First-principles data

We ran DFT (r2SCAN) on Mo9Ge [P4/nmm] and found that its density is 10.01 g/cm³, its energy above competing phases is 53 meV/atom, its cohesive energy is 5.46 eV/atom and its states at Fermi level is 0.39 per eV per atom.

We ran DFT (r2SCAN) on Ba₅Al₄HfO₁₃ [P6₃/mmc] and found that its magnetic moment is 0.00 μB per atom.

We ran DFT (r2SCAN) on Mg₂Pt [I4/mmm] and found that its volume is 17.3 Å³ per atom.

We ran r²SCAN+rVV10 on PbPo(BO₃)₂ [R3̄] and found that its formation energy is -1.92 eV per atom.

We ran hybrid DFT (HSE06) on Ga₂Al₂SeS₅ [Pmc2₁] and found that its computed least direct gap is 3.34 eV.

When the (101) surface of UAu4Zn2 [I4/mmm] is calculated with RPBE (remark: on (101), nearest to Au), the barrier to splitting gaseous H2 in RPBE is 0.36 eV, the transition-state energy for splitting H2 in RPBE is 0.36 eV and the energy of H2's fragments side by side in RPBE is -0.08 eV.

We ran r²SCAN+rVV10 on the ZrSnS₃(102) surface [Pnma] and found that its surface energy is 0.31 J/m².

We ran r²SCAN+rVV10 on Zr₁₂P₁₃Se₁₁ [Pmm2] and found that its energy above competing phases is 49 meV/atom and its cohesive energy is 5.37 eV/atom.

When Ir₆Sn₃Ge₂B₂ [P6̄2m] is calculated with DFT (r2SCAN), the magnetic moment is 0.00 μB per atom.

We ran hybrid DFT (HSE06) on rhombohedral lanthanum oxyfluoride and found that its computed least direct gap is 5.85 eV.

When CaGeCl₆ [P312] is calculated with vdW-DF-cx, the density is 2.40 g/cm³ and the energy above competing phases is 111 meV/atom.

When NbIO₆ [P4̄2₁m] is calculated with hybrid DFT (HSE06), the computed band gap is 3.03 eV.